AlBr2 [#12], lattice parameters set to GaBr2 values
functional: DD-RSH-CAM
calculated E_gap: 5.08 eV